Computed values

formula  case  method  remark  Hf-177 isotropic HFCC [MHz]  ¹⁷⁷Hf anisotropic hyperfine parameter b (A∥ = a + 2b) [MHz]
m-HfO₂  S_O-V_O pair, charge -1, spin 1/2, on the O site with 3 Hf at a mean 2.08 Å and the O site with 3 Hf at a mean 2.08 Å, about C1 symmetry, nucleus: Hf with 7 O at 2.05 to 2.24 Å, 3.38 Å from the atom with the most spin  DD-PBE0 on HSE06 geometries  hardly checked against measurements for such a metal; this charge is never the stable one; the orbital term is left out, and may be large; the isotropic part lacks core polarization  15.0  0.52